Simulation summary

BaSrGeAs2 (space group P21) by HSE06 → calculated smallest direct gap 1.276 eV
CsScTe₂ (space group P6₃/mmc, #194), constrained to the RbScTe₂ lattice by GW (G₀W₀@HSE06) → calculated smallest direct gap 2.854 eV
C₄H₁₂F₄O₂S₂Sn₂ (space group P-1, #2), P = 6 GPa by HISS+SOC → calculated smallest direct gap 5.666 eV
Ca₂PbCl₆ (space group P-31m, #162), +1.5% (0001) biaxial strain by HSE06+D3 → calculated smallest direct gap 5.051 eV, energy relative to the unstrained cell 1.901 meV/atom, mean in-plane stress, positive in tension 0.749 GPa
PbMoO₄ (space group I4₁/amd, #141) by DD-PBE0 → calculated smallest direct gap 4.728 eV
Sb4TeSe3Br4 (space group P3m1) by TPSSh → calculated smallest direct gap 1.443 eV
MgAs2O6 (space group P-31m) by HSE06 → calculated smallest direct gap 5.503 eV, shear modulus (Hill average) 90.65 GPa, Young's modulus (Hill average) 227.7 GPa, elastic constant C11 396.0 GPa, elastic constant C12 150.3 GPa, elastic constant C13 56.60 GPa
CO₂ phase III, P = 4 GPa by HISS → calculated smallest direct gap 10.41 eV, hole mass (harmonic mean over directions) 2.067 m_e
A-type Sc₂O₃ by HSE06 → calculated smallest direct gap 5.684 eV; vs experiment: Sc2O3 (Ia-3): band gap = 5.7 eV
Sr₂ZrSnO₆ (space group Pmm2, #25) by PBE0@PBE → calculated smallest direct gap 5.480 eV
AgBC₄N₄ (space group P-43m, #215), (001)-plane biaxial strain: +1.6%, cell clamped out of plane by HSE06 → calculated smallest direct gap 6.248 eV, median energy of the optical transitions 10.76 eV, energy relative to the unstrained cell 1.474 meV/atom, mean in-plane stress, positive in tension 0.938 GPa
PbBiAsO₅ (space group P-1, #2) by r²SCAN+rVV10 → calculated smallest direct gap 3.636 eV
InGa₄AlN₆ (space group P3, #143), uniaxial strain ε = -1.5% along [0001] by HSE06 → calculated smallest direct gap 3.054 eV, median energy of the optical transitions 9.003 eV
C₈H₆Se₂ (space group P2₁/c, #14) by SOGGA11 → calculated smallest direct gap 2.548 eV
K₂PdF₃I (space group Amm2, #38) by HSEsol → calculated smallest direct gap 1.667 eV
Sn4GeTe5 (space group I4/mmm) by HSE06 → calculated smallest direct gap 0.281 eV